Simulation summary

Calculations on PbZrCa$_2$O$_6$ (#123) with PBEsol yield a calculated band gap of 0.89 eV.

Calculations on ZnAg$_2$C$_4$N$_4$S$_4$ (#15) (+1.5% uniaxial strain along [100], other dimensions held) with PBEsol yield a mean distance to the nearest neighbour of 1.528 Å, a shortest distance from C to its first shell of neighbours of 1.176 Å and a longest distance from C to its first shell of neighbours of 1.178 Å.

With r2SCAN, we obtain for Y$_3$Si$_6$N$_{11}$ (#100) (at 6 GPa) a lattice constant a of 9.779 Å, a lattice constant c of 4.784 Å, a density of 4.279 g/cm³, a mean distance to the nearest neighbour of 1.800 Å, a shortest distance from Y to its first shell of neighbours of 2.334 Å and a longest distance from Y to its first shell of neighbours of 2.494 Å.

With LDA, we obtain for PbSnO3 (P4mm) a mean electron effective mass of 0.28 m_e.

With WC, we obtain for RuMoV$_2$ (#225) (at 1.5 GPa) a volume of 13.5 Å³/atom.

Calculations on PdIrTi$_2$Si$_4$ (#6) with PET-OMat-S (machine-learned potential) yield a volume of 14.7 Å³/atom.

Calculations on ordered AlP$_{0.4}$As$_{0.4}$Sb$_{0.2}$ (#119) with MACE-MPA-0 (machine-learned potential) yield a lowest optical phonon at the zone centre (negative if imaginary) of 66.80 cm⁻¹.

With MACE-MPA-0 (machine-learned potential), we obtain for Li$_2$Na$_2$OS (#166) a volume of 16.9 Å³/atom.

Calculations on VGaMg$_2$P$_4$ (#82) (+2% biaxial strain in the (100) plane) with r2SCAN yield a lowest optical phonon at the zone centre (negative if imaginary) of 98.74 cm⁻¹.

With SevenNet-0 (machine-learned potential), we obtain for TiPtSi (F-43m) a volume of 17.1 Å³/atom.

With PBE, we obtain for Pb$_3$Si (#160) a volume of 37.2 Å³/atom.

With PBE+D3(BJ), we obtain for MoW3S8 (R3m) (-0.75% biaxial strain in the (0001) plane) a volume of 17.1 Å³/atom.

With PBEsol, we obtain for MgZnGa4O8 (F-43m) a volume of 10.4 Å³/atom.

With rSCAN, we obtain for Zn$_3$S$_2$Se (#156) (at 3 GPa) a mean electron effective mass of 0.18 m_e.

With r2SCAN, we obtain for ordered Ge$_{0.5}$Si$_{0.5}$O$_2$ (#4) a shortest distance from Ge to its first shell of neighbours of 1.720 Å and a longest distance from Ge to its first shell of neighbours of 1.738 Å.

With r2SCAN, we obtain for SnSi$_2$C$_3$ (#8) (+1.5% biaxial strain in the (001) plane) a hole mass (harmonic mean over directions) of 0.429 m_e.